We ran DFT-HSE06 on TlAgTe (I4/m, no. 87) and found that its computed least direct gap is 1.51 eV and its computed band gap with spin-orbit coupling is 1.21 eV.
We ran DFT-PBEsol on a (01-3)-oriented SrTi₇Ta₈C₁₆ surface (P-1, no. 2) and found that its surface energy is 1.4 J/m².
We ran DFT-r2SCAN on Y₅Se₆ (C2/m, no. 12) and found that its density is 5.39 g/cm³, its energy above competing phases is -30 meV/atom, its cohesive energy is 5.40 eV/atom and its states at Fermi level is 0.40 per eV per atom.
When HoRhSb (Pnma, no. 62) is calculated with DFT-r2SCAN (remark: 4f moments left out), the magnetic moment is 0.0 μB per atom.
When monoclinic FeAsO₄ is calculated with DFT-HSE06, the computed band gap is 4.1 eV.
When a (112)-oriented TiAl₂Si surface (I4/mmm, no. 139) is calculated with RPBE (remark: on (112), next to Al and Ti), the energy of H2's fragments side by side in RPBE is 0.11 eV.
We ran DFT-r2SCAN on a (10-11)-oriented Y₂Pt₃Cu surface (P6₃/mmc, no. 194) and found that its surface energy is 1.5 J/m².
When cubic CsFeO₂ (start: r²SCAN) is calculated with DFT (r2SCAN), the band gap of the r2SCAN run from which G0W0 starts is 3.03 eV.
We ran DFT-r2SCAN on a (10-10)-oriented NbW₄ surface (R-3m, no. 166) and found that its surface energy is 3.5 J/m².
We ran DFT-r2SCAN on Sr₁₁SnV₂₄O₇₂ (Pm, no. 6) and found that its magnetic moment is 0.0 μB per atom.
When SiTe (R3m) is calculated with r2SCAN+rVV10, the shear modulus is 39 GPa and the Young's modulus is 88 GPa.
When orthorhombic BaSi2 (Pnma) is calculated with DFT-r2SCAN, the electronic permittivity by r2SCAN is 10.32.
When the (100) surface of Pd4Se (P-421c) is calculated with r2SCAN+rVV10, the surface energy is 1.5 J/m².
We ran DFT-r2SCAN on a (11-22)-oriented BiCo₂O₆ surface (P-31m, no. 162) and found that its surface energy is 0.9 J/m².
We ran DFT-r2SCAN on a (001)-oriented YFe₂Ge₂ surface (I4/mmm, no. 139) (remark: on the Y side of (001), O next to Y, H to Ge and Y) and found that its barrier to splitting adsorbed H2O in r2SCAN is 0.30 eV and its transition-state energy for splitting H2O in r2SCAN is -0.47 eV.
We ran DFT-r2SCAN on LiHf₃₆Sn₁₈P₁₇ (P-3m1, no. 164) and found that its bulk modulus is 119 GPa.